Computed values

Crystal & Space group & Theory & Result \\
\hline
BaCuF$_{5}$ & Immm & r²SCAN & mean atomic volume 14 Å3/atom \\
C$_{3}$H$_{6}$P$_{2}$O$_{3}$ & Pmn2$_{1}$ & r2SCAN+rVV10 shifted to the HSE06 gap & long-wavelength index of refraction 1.70; clamped-ion dielectric permittivity ε(∞) 2.88; refractive index at 589 nm 1.72; birefringence in the long-wavelength limit 0.026; Δn at 589 nm 0.026; Abbe number (ν$_{d}$) 43 \\
BaGaGe & P6$_{3}$/mmc & r²SCAN & unscreened plasma energy of the conduction electrons 3.28 eV; unscreened plasma energy (minimum over polarisation directions) 2.63 eV; lowest plasmon frequency 11.32 eV; solar absorptance of an opaque sample 58 %; luminous transmittance of a 10 nm thick film 29 %; spectral width of the indefinite-permittivity range 0.00 eV \\
AgFeZr$_{2}$F$_{11}$ & C2/m & r2SCAN+U & mean atomic volume 15 Å3/atom \\